DFT results

Compound & Symmetry & Functional & Debye characteristic temperature from elastic data [K] \\
\hline
Al$_2$V & Cmmm, No. 65 & DFT-HSE06 & 623.9 \\
NiSiTi$_2$ & P4/mmm, No. 123 & DFT-PBEsol & 380.1 \\